Simulation summary

reduced-density amorphous InGaZnO$_4$ (ρ = 5.53 g cm⁻³), O atom (bonded to 4 In; 3.43 Å from the defect) at interstitial H (charge +1; as a hydroxyl; nearest metals Zn at 2.5 Å, In at 2.6 Å, In at 2.6 Å, In at 2.7 Å and Ga at 2.9 Å)
functional: LAK on r2SCAN geometries
remark: such values missed their lab check; a learned potential made the glass
quadrupole coupling C_Q of ¹⁷O: 3.17 MHz